DFT results

Crystal & Symmetry & Case & Method & Remark & Result \\
\hline
wurtzite GaN & P63mc & F on N's site next to Mn on Ga's site, net spin 4 μB at charge +2 and 5 μB at charge +1 & DD-r²SCAN & from an extrapolated curve; such barriers missed their lab check, and real ones can be far lower & classical h⁺ capture barrier (CCD curve crossing, q_initial = +1) 0.02 eV \\
InGaZnO₄ & P2/m & nearest-neighbor Hf_{In}–V_{Ga} pair, with its cations ordered, on the In site with 6 O neighbours at a mean 2.19 Å, net spin 1 μB at charge -1 and 0 μB at charge -2 & DD-r²SCAN & such barriers missed their lab check, and real ones can be far lower & classical e⁻ capture barrier (CCD curve crossing, q_initial = -1) 0.06 eV; Marcus barrier height for electron trapping at the defect with charge -1 0.09 eV; ΔE_b for h⁺ capture (Marcus), initial charge state -2 0.12 eV \\
diamond cubic Si & Fd-3m & Bi on Si's site next to interstitial Cl, net spin 0 μB at charge +2 and 1 μB at charge +1 & HSE06 & one charge is never the lowest (negative U); the pair isn't bound at some charges; from an extrapolated curve; such barriers missed their lab check, and real ones can be far lower & classical h⁺ capture barrier (CCD curve crossing, q_initial = +1) 0.11 eV \\
α-Al₂O₃ & R-3c & nearest-neighbor V_{O}–V_{O} pair, net spin 0 μB at charge 0 and 1 μB at charge -1 & DD-r²SCAN & such barriers missed their lab check, and real ones can be far lower & classical e⁻ capture barrier (CCD curve crossing, q_initial = 0) 0.17 eV; Marcus barrier height for electron trapping at the defect with charge 0 0.08 eV \\
ordered Hf₀.₅Zr₀.₅O₂ & Pc & Y_{Zr}, net spin 1 μB at charge 0 and 0 μB at charge -1 & DD-r²SCAN & the same atoms are lower as another defect; the host also self-traps holes; from an extrapolated curve; such barriers missed their lab check, and real ones can be far lower & classical h⁺ capture barrier (CCD curve crossing, q_initial = -1) 0.00 eV; ΔE_b for h⁺ capture (Marcus), initial charge state -1 0.01 eV \\
4H-SiC & P6₃mc & complex formed by vanadium substituting for Si and the Si vacancy, on the hexagonal site of Si and the quasi-cubic site of Si, net spin 0 μB at charge +1 and 1 μB at charge 0, in a metastable form at charge +1 & r²SCAN & the same atoms are lower as another defect; the spin is unsure; may be a broken-symmetry spin state; one charge would lose its carrier to a band; such barriers missed their lab check, and real ones can be far lower & classical h⁺ capture barrier (CCD curve crossing, q_initial = 0) 0.12 eV; ΔE_b for h⁺ capture (Marcus), initial charge state 0 0.11 eV \\
monoclinic HfO₂ & P2₁/c & nearest-neighbor Ca_{Hf}–Hᵢ pair, net spin 1 μB at charge -2 and 0 μB at charge -3, in a metastable form at charge -2 & DD-r²SCAN & one charge is never the lowest (negative U); the pair isn't bound at some charges; such barriers missed their lab check, and real ones can be far lower & classical e⁻ capture barrier (CCD curve crossing, q_initial = -2) 0.10 eV; Marcus barrier height for electron trapping at the defect with charge -2 0.13 eV \\
C-type Y₂O₃ & - & Co_{Y}, on the Y site with 6 O neighbours at a mean 2.28 Å, net spin 4 μB at charge 0 and 3 μB at charge -1 & HSE06 & the carrier changes its orbital on the way; a real capture probably passes through an excited state; such barriers missed their lab check, and real ones can be far lower & classical e⁻ capture barrier (CCD curve crossing, q_initial = 0) 1.27 eV; Marcus barrier height for electron trapping at the defect with charge 0 1.25 eV \\
beta-Ga₂O₃ & - & nearest-neighbor Al_{Ga}–V_{O} pair, on the Ga site with 6 O neighbours at a mean 2.00 Å and the O site with 3 Ga neighbours at a mean 1.87 Å, net spin 1 μB at charge +1 and 0 μB at charge 0, in a metastable form at charge +1 & r²SCAN & one charge is never the lowest (negative U); the pair isn't bound at some charges; such barriers missed their lab check, and real ones can be far lower & classical e⁻ capture barrier (CCD curve crossing, q_initial = +1) 0.07 eV; Marcus barrier height for electron trapping at the defect with charge +1 0.09 eV \\
wurtzite AlN & P63mc & interstitial O, net spin 0 μB at charge 0 and 1 μB at charge -1 & DD-r²SCAN & one charge is never the lowest (negative U); the carrier changes its orbital on the way; one vibration describes it poorly; from an extrapolated curve; such barriers missed their lab check, and real ones can be far lower & classical e⁻ capture barrier (CCD curve crossing, q_initial = 0) 0.36 eV; Marcus barrier height for electron trapping at the defect with charge 0 0.15 eV; ΔE_b for h⁺ capture (Marcus), initial charge state -1 0.02 eV \\
β-Si₃N₄ & - & nearest-neighbor V_{N}–Hᵢ pair, on the N site with 3 Si neighbours at a mean 1.73 Å, net spin 1 μB at charge +1 and 0 μB at charge 0, in a metastable form at charge 0 & r²SCAN & one charge is never the lowest (negative U); a lower electronic state was found; from an extrapolated curve; such barriers missed their lab check, and real ones can be far lower & classical e⁻ capture barrier (CCD curve crossing, q_initial = +1) 1.17 eV \\
quartz (SiO₂) & P3₂21 & Bᵢ, net spin 0 μB at charge +1 and 1 μB at charge 0, in a metastable form at charge 0 & HSE06 & one charge is never the lowest (negative U); from an extrapolated curve; such barriers missed their lab check, and real ones can be far lower & classical e⁻ capture barrier (CCD curve crossing, q_initial = +1) 0.03 eV; Marcus barrier height for electron trapping at the defect with charge +1 0.03 eV \\
rutile SnO$_2$ & P4$_2$/mnm & rhenium atom occupying a tin lattice site, total magnetic moment 1 μB for q = +2 and 2 μB for q = +1 & DD-r²SCAN & such barriers missed their lab check, and real ones can be far lower & classical e⁻ capture barrier (CCD curve crossing, q_initial = +2) 0.31 eV; Marcus barrier height for electron trapping at the defect with charge +2 0.26 eV; classical h⁺ capture barrier (CCD curve crossing, q_initial = +1) 0.41 eV; ΔE_b for h⁺ capture (Marcus), initial charge state +1 0.41 eV \\